Computed values

At the DFT (r2SCAN) level, Be impurity in cubic RuTi [Pm-3m] (chemical-potential range limited by precipitation of the pure elements or by vacancies forming spontaneously, without other compounds as competing phases) (remark: this method missed its lab check; this route is in doubt) shows an equilibrium activation energy of diffusion by Ru vacancies, from its most stable site (Ru-rich) of 9.25 eV and an equilibrium activation energy of diffusion by Ru vacancies, from its most stable site (Ti-rich) of 5.34 eV.
According to PBEsol on r2SCAN geometries, Ir impurity in cubic RuAl [Pm-3m] (chemical-potential range limited by precipitation of the pure elements or by vacancies forming spontaneously, without other compounds as competing phases) (remark: the same calculation in r2SCAN missed its lab check) has an equilibrium activation energy of diffusion by Ru vacancies, from its most stable site (Ru-rich) of 4.45 eV and an equilibrium activation energy of diffusion by Ru vacancies, from its most stable site (Al-rich) of 3.20 eV.
According to optB86b-vdW on r2SCAN geometries, dissolved Ge in Ru2Al3 [I4/mmm] (rich limits set by the pure elements or spontaneous vacancies, ignoring other compounds) (remark: the same calculation in r2SCAN missed its lab check; this route is in doubt) has an equilibrium activation energy of diffusion by Ru vacancies, from its most stable site (Ru-rich) of 7.84 eV, an equilibrium activation energy of diffusion by Al vacancies, from its most stable site (Ru-rich) of 2.61 eV, an equilibrium activation energy of diffusion by Ru vacancies, from its most stable site (Al-rich) of 3.38 eV and an equilibrium activation energy of diffusion by Al vacancies, from its most stable site (Al-rich) of 3.72 eV.